Simulation summary

Ba2CaSe3 (P-3m1) / r2SCAN+rVV10 / root-mean-square displacement of Ba along one axis at 0 K 0.039 Å / root-mean-square displacement of Ca along one axis at 0 K 0.054 Å / root-mean-square displacement of Se along one axis at 0 K 0.045 Å
NaCuO2 (C2/m) / r2SCAN + spin-orbit coupling (remark: The undoped crystal's own electrons and holes change the coefficient by 10 μV/K or more up to 10¹⁸ per cm³ at 600 K and up to 10¹⁹ at 900 K, and the second set's often at heavier doping and lower temperature too. Those values, of which some even have their sign reversed, hang on the gap, and on giving electrons and holes the same relaxation time. r2SCAN usually makes a gap too narrow. HSE06 gives these bands a gap of 2.52 eV) / intrinsic carrier density at 600 K 1.4e+17 cm⁻³ / intrinsic carrier density at 900 K 4.7e+18 cm⁻³